Ti(OMe)4 adsorbed on bare Ir(111), coverage 0.98 per nm², intact / r2SCAN+rVV10 / shortest bond from adsorbate Ti to surface Ir: 2.43 Å / shortest bond from adsorbate O to surface Ir: 2.09 Å / largest change in Ti-O bond length on adsorption: 0.230 Å / largest change in C-O bond length on adsorption: 0.019 Å